{"formula": "Ag7Pb3", "sg": "C2/m", "case": "at 2.5 GPa", "xc": "EAM (force field)", "mean atomic volume [Å³/atom]": 20}
{"formula": "Hf2ZrS4Te2", "sg": "P3m1", "xc": "vdW-DF3-opt1", "density of states within about 0.2 eV of the Fermi energy [states/eV per atom]": 0.267}
{"formula": "ordered Cd0.25Mg0.75S0.625Te0.375", "sg": "P3m1", "case": "(0001) biaxial strain, ε∥ = +1%, ε⊥ = 0", "xc": "r2SCAN", "average electron effective mass [mₑ]": 0.29}
{"formula": "Mg3CrO6", "sg": "R3", "xc": "PBEsol", "median energy of optical transitions [eV]": 2.122}